r²SCAN+rVV10 run on Ti(OMe)4 adsorbed on α-cristobalite SiO2(101) with 2.4 OSiMe3 and 2.4 OH per nm², coverage 0.61 × 10¹⁴ cm⁻², molecular state (remark: one of several forms of this termination) finished: minimum H-bond length, surface O-H···O (H···acceptor distance) = 1.75 Å, maximum change in Ti–O bond length upon adsorption = 0.038 Å, maximum change in C–O bond length upon adsorption = 0.015 Å